Simulation summary

At the r2SCAN level, Ga2Al3N5 (space group R3m) (at 6 GPa) shows a lattice constant a of 3.099 Å, a lattice constant c of 37.96 Å, a density of 4.583 g/cm³, a mean distance to the nearest neighbour of 1.881 Å, a shortest distance from Al to its first shell of neighbours of 1.864 Å and a longest distance from Al to its first shell of neighbours of 1.889 Å.
According to PBEsol, hexagonal BeLiP (space group No. 187) has a bulk modulus of 55 GPa.